First-principles data

optB88-vdW//rev-vdW-DF2 run on reaction SiN(C(CH3)(NCH(CH3)2))(CH(CH3)2)* → iPr-amd* + Si* on Si-terminated NiSi2(111), iPr-amd: N,N'-diisopropylacetamidinate (remark: the same calculation in rev-vdW-DF2 missed its lab check) finished: energy barrier for the surface reaction from the adsorbed initial state = 0.83 eV
r²SCAN+rVV10//rev-vdW-DF2 run on elementary step SiF* → F* + Si* on C54-TiSi₂(111) with Si termination (remark: the same calculation in rev-vdW-DF2 missed its lab check; the surface itself rearranges) finished: energy barrier for the surface reaction from the adsorbed initial state = 1.03 eV
rev-vdW-DF2 run on the reaction WOBr2* → WBr2* + O* on W(110) (remark: this method missed its lab check) finished: energy barrier for the surface reaction from the adsorbed initial state = 0.32 eV
optB88-vdW//rev-vdW-DF2 run on reaction Ni(CO)4* → Ni(CO)3* + CO* on Al/Ni-terminated NiAl(110) precovered with 6.4 CO per nm², 0.94 nm² cell (remark: the same calculation in rev-vdW-DF2 missed its lab check on clean surfaces' barriers) finished: energy barrier for the surface reaction from the adsorbed initial state = 0.47 eV
rev-vdW-DF2 run on reaction N2* → 2 N* on Co/Si-terminated CoSi(100) precovered with 15.4 Si per nm², 1.17 nm² cell (remark: this method missed its lab check on clean surfaces' barriers; the surface itself rearranges) finished: energy barrier for the surface reaction from the adsorbed initial state = 0.76 eV, transition-state energy relative to the separately adsorbed products = 3.34 eV, transition-state energy referenced to the vapour-phase reactant = 0.63 eV
r²SCAN+rVV10//rev-vdW-DF2 run on Mo(CH₃)Br₃* dissociation into MoBr₃* and CH₃* on Mo(110) (remark: the same calculation in rev-vdW-DF2 missed its lab check; the path may rise further; only an estimate, as no saddle converged; a reactant or product has no intact minimum; further bonds break past the saddle) finished: energy barrier for the surface reaction from the adsorbed initial state = 0.04 eV
rev-vdW-DF2 run on reaction cyclo[CH(SiCl2)CHCHCHCH]* → (Cp)* + SiCl2* on Sc/Si-terminated ScSi(010) (axes c < a < b) (remark: this method missed its lab check; the program warned about an electronic state; the saddle is mainly another motion than the bond's breaking; further bonds break past the saddle) finished: energy barrier for the surface reaction from the adsorbed initial state = 0.37 eV
RPBE//rev-vdW-DF2 run on reaction TaBr* → Ta* + Br* on N-terminated ε-TaN(10-11) finished: energy barrier for the surface reaction from the adsorbed initial state = 0.77 eV
optB88-vdW//rev-vdW-DF2 run on transfer of a single fluorine atom from adsorbed Al(CH₃CH(CH₂)CH₃)F₂ to the aluminum-terminated Al₃Ti(110) surface leaving adsorbed Al(CH₃CH(CH₂)CH₃)F (remark: the same calculation in rev-vdW-DF2 missed its lab check) finished: energy barrier for the surface reaction from the adsorbed initial state = 0.63 eV, transition-state energy referenced to the vapour-phase reactant = -1.42 eV
r²SCAN+rVV10//rev-vdW-DF2 run on CHCHC* dissociation into CHC* and CH* on Ru(10-11) (remark: the same calculation in rev-vdW-DF2 missed its lab check) finished: energy barrier for the surface reaction from the adsorbed initial state = 0.58 eV
r²SCAN+rVV10//rev-vdW-DF2 run on the reaction Hf(NH)I2* → HfI2* + NH* on Hf/N-terminated HfN(100) (remark: the same calculation in rev-vdW-DF2 missed its lab check; the program warned about an electronic state) finished: energy barrier for the surface reaction from the adsorbed initial state = 2.34 eV
rev-vdW-DF2 run on H-elimination step cyclo[C(CHCH₃)CHCHCHCH]* → cyclo[C(CHCH₂)CHCHCHCH]* + H* on an Ni(111) slab (remark: this method missed its lab check) finished: energy barrier for the surface reaction from the adsorbed initial state = 0.54 eV, transition-state energy referenced to the vapour-phase reactant = -2.29 eV
optB88-vdW//rev-vdW-DF2 run on the reaction CH3CHOH* → CH3CHO* + H* on Rh(111) (remark: the same calculation in rev-vdW-DF2 missed its lab check) finished: energy barrier for the surface reaction from the adsorbed initial state = 0.73 eV
r²SCAN+rVV10//rev-vdW-DF2 run on the reaction Ni(CH3N(CH3)CHCH(CH3)O)(dmap)* → Ni(dmap)* + CH3N(CH3)CHCH(CH3)O* on Ni/Si-terminated NiSi(111), dmap: 1-dimethylamino-2-propoxide (remark: the same calculation in rev-vdW-DF2 missed its lab check; the saddle has no imaginary mode on a rigid slab; the barrier may be too low, as DFT didn't follow the whole path) finished: energy barrier for the surface reaction from the adsorbed initial state = 0.32 eV
r²SCAN+rVV10//rev-vdW-DF2 run on reaction W((CH3)3CN)2(N(CH3)2)2* → W((CH3)3CN)2(N(CH3)2)* + N(CH3)2* on Si-terminated tetragonal WSi2(112) (remark: the same calculation in rev-vdW-DF2 missed its lab check) finished: energy barrier for the surface reaction from the adsorbed initial state = 0.73 eV, transition-state energy referenced to the vapour-phase reactant = -2.49 eV
rev-vdW-DF2 run on bond-breaking step that turns adsorbed CH₂ into adsorbed CH plus hydrogen adatom on Al/Rh-terminated RhAl(110) (remark: this method missed its lab check) finished: energy barrier for the surface reaction from the adsorbed initial state = 0.64 eV
r²SCAN+rVV10//rev-vdW-DF2 run on reaction CuI* → Cu* + I* on Al-terminated θ-CuAl2(001) precovered with 10.9 Al per nm², 1.46 nm² cell (remark: the same calculation in rev-vdW-DF2 missed its lab check on clean surfaces' barriers; an adsorbed state may be short-lived; it may split as it lands; the saddle has no imaginary mode on a rigid slab) finished: energy barrier for the surface reaction from the adsorbed initial state = 0.11 eV
rev-vdW-DF2 run on reaction Ru(dmbd)* → Ru* + dmbd* on Al-terminated RuAl(100), dmbd: 2,3-dimethylbutadiene (remark: this method missed its lab check; DFT didn't follow the whole path) finished: energy barrier for the surface reaction from the adsorbed initial state = 1.36 eV
r²SCAN+rVV10//rev-vdW-DF2 run on SiCl₂N(C(CH₃)(NCH₃))(CH₃)_ads → SiClN(C(CH₃)(NCH₃))(CH₃)_ads + Cl_ads on IrSi(011) (Si termination, b < a < c) (remark: the same calculation in rev-vdW-DF2 missed its lab check) finished: energy barrier for the surface reaction from the adsorbed initial state = 0.06 eV
rev-vdW-DF2 run on H-elimination step cyclo[CH(CH₂CH₃)CH₂CH₂CH₂CH₂]* → cyclo[C(CH₂CH₃)CH₂CH₂CH₂CH₂]* + H* on an Co(0001) slab (remark: this method missed its lab check) finished: energy barrier for the surface reaction from the adsorbed initial state = 1.11 eV, transition-state energy referenced to the vapour-phase reactant = 0.40 eV
r²SCAN+rVV10//rev-vdW-DF2 run on CH₂NH₂* → CH₂* + NH₂* over the Si-terminated (011) facet of PtSi (b < a < c) (remark: the same calculation in rev-vdW-DF2 missed its lab check) finished: energy barrier for the surface reaction from the adsorbed initial state = 0.76 eV
rev-vdW-DF2 run on loss of one F atom from adsorbed SiF₂ to the surface, forming SiF* and F*, on Si-terminated Mo₅Si₃(110) (remark: this method missed its lab check) finished: energy barrier for the surface reaction from the adsorbed initial state = 0.93 eV, transition-state energy referenced to the vapour-phase reactant = -1.29 eV
r²SCAN+rVV10//rev-vdW-DF2 run on bond-breaking step that turns adsorbed AlH(CH₃)₂Cl into adsorbed AlH(CH₃)₂ plus chlorine adatom on Al/Ir-terminated IrAl(110) (remark: the same calculation in rev-vdW-DF2 missed its lab check; a bond is so stretched that an adsorbate may be little more than its pieces; the top lies below the separated reactants or products) finished: energy barrier for the surface reaction from the adsorbed initial state = 0.29 eV
RPBE//rev-vdW-DF2 run on RuF₃* ⟶ RuF₂* + F* dissociation on the mixed Ru/Si-terminated (110) facet of RuSi (CsCl type) finished: energy barrier for the surface reaction from the adsorbed initial state = 0.18 eV